DFT results

With PET-OMAD-S (machine-learned potential), we obtain for vacancy-ordered double perovskite Cs2HfBr6 in Fm-3m a V/N of 34.8 Å³ per atom.
With PBEsol, we obtain for the point defect Sc_Y^0 (site 1 of 2) in Y3Sc2InN6 in P-3m1 (36-atom simulation cell, with respect to the elemental phases) a defect formation energy of -0.28 eV.
With PBEsol, we obtain for a neutral Ge vacancy in alpha-cristobalite GeO2 in P41212 (24-atom cell, O-rich) a defect formation energy of 6.55 eV.
With LDA, we obtain for a Ti2TaCu6(10-10) slab in P6/mmm (t_film = 12.6 Å) (remark: doubtful: it includes the strain energy of another functional's geometry) a surface energy σ of 2.85 J m⁻².